Computed values

compound; system; functional; remark; ²⁹Si a_iso [MHz]; ²⁹Si anisotropic hyperfine parameter b (with A∥ = a + 2b) [MHz]
3C-carborundum; vacancy-vacancy pair (V_C–V_Si), 3C polytype, charge 0, spin 1, about C3v symmetry, nucleus: Si with 4 C at 1.88 to 1.89 Å, 4.65 Å from the atom with the most spin, mean of 3 alike; r²SCAN on HSE06 geometries; the isotropic part lacks core polarization; -1.80; -0.35
elemental silicon; Al-Pt pair (Al_Si–Pt_Si), charge 0, spin 1/2, about C1 symmetry, nucleus: Si with 4 Si at 2.35 to 2.36 Å, 3.78 Å from the atom with the most spin; hybrid DFT (HSE06); the isotropic part lacks core polarization; -16.1; -3.55
beta-trisilicon tetranitride; N-on-Si antisite defect (N_Si), charge +2, spin 1/2, about Cs symmetry, nucleus: Si with 4 N at 1.72 to 1.73 Å, 1.72 Å from the atom with the most spin, the lower in isotropic coupling's size of 2 such; hybrid DFT (HSE06); the isotropic part lacks core polarization; 30.5; 0.70